Simulation summary

We ran r2SCANh on a neutral F vacancy (next to 1 Ge) in Ge2VF8 (C2/m) (33-atom cell) and found that its calculated widest gap in the density of states around E_F is 1.187 eV, its calculated E_gap (HOMO-LUMO) is 0.190 eV, its M_tot per cell is 4 μB and its largest local spin magnetic moment μ_spin is 1.353 μB. We ran AM05 on the Pb_Nb defect in hexagonal LiNbO₂ (P6₃/mmc) (1/8 substitution) (remark: doubtful: it includes the strain energy of another functional's geometry) and found that its substitution energy E_sub is 7.5 eV.